[r2SCAN + spin-orbit coupling] C24H20N4 (I-42m): r2SCAN-calculated gap including spin-orbit effects = 2.86 eV
[r2SCAN + spin-orbit coupling] monoclinic BaGa₂O₈Si₂ (P2₁/c, no. 14): r2SCAN-calculated gap including spin-orbit effects = 4.88 eV